Simulation summary

When the crystalline ZrN/a-Al2O3 interface is calculated with r2SCAN with HSE06 band edges (remark: a learned potential made the glass; doubtful), the barrier height Φ_Bp is 5.237 eV.

We ran HSE06 with spin–orbit coupling on the AlxGa1−xSb (x = 0.9375)/InAs1−xSbx (x = 0.125) heterojunction on a (110) InAs substrate and found that its conduction band step from Al0.9375Ga0.0625Sb to InAs0.875Sb0.125 is -1.296 eV, its valence band step from InAs0.875Sb0.125 to Al0.9375Ga0.0625Sb is 0.103 eV, its calculated band gap of Al0.9375Ga0.0625Sb is 1.345 eV and its calculated band gap of InAs0.875Sb0.125 is 0.151 eV.

When a PtZn contact on Ge (110) is calculated with DFT-r2SCAN, the areal energy density of the interface is 0.60 J/m2.

When an YS contact on CdSe (10-10) is calculated with r2SCAN with HSE06 band edges (remark: this method failed its lab check), the barrier height Φ_Bn is -0.28 eV and the barrier height Φ_Bp is 1.70 eV.

We ran r2SCAN+rVV10 on a Rh (001)/Sc2Si2O7 (110) stack and found that its interface distance d_int is 1.85 angstrom.

When an ErBi contact on AlN (0001) is calculated with DFT-r2SCAN, the areal energy density of the interface is 1.05 J/m2.

We ran r2SCAN+rVV10 on monolayer MoS2 on Cd(10-10) and found that its vacuum level (VL) shift due to the added sheet is 0.437 eV.

We ran r2SCAN+rVV10 with HSE06 band edges on a CdSe (110) (F-43m)/GaSb (110) (F-43m) junction (remark: this method missed its lab check) and found that its conduction band step from GaSb to CdSe is -0.64 eV.

We ran r2SCAN+rVV10 on a CaF2 (111) (Fm-3m)/Au (111) (Fm-3m) stack (remark: this method missed its lab check) and found that its static relative permittivity of the film normal to the interface is 6.91.

We ran a dielectric-dependent hybrid with spin–orbit coupling on the AgTaxNb1−xO3 (x = 0.75)/YScO3 heterojunction on a (001) AgTa0.75Nb0.25O3 substrate and found that its valence band step from YScO3 to AgTa0.75Nb0.25O3 is 0.726 eV, its calculated band gap of AgTa0.75Nb0.25O3 is 2.903 eV and its calculated band gap of YScO3 is 6.766 eV.

When a Ta (110)/polar orthorhombic hafnia-type HfO2 (100) stack is calculated with r2SCAN+rVV10 with HSE06 band edges, the barrier height Φ_Bn is 1.75 eV.

We ran r2SCAN+rVV10 with HSE06 band edges on a ZrTe2 contact to single-layer h-BN and found that its barrier height Φ_Bn is 3.839 eV and its barrier height Φ_Bp is 1.782 eV.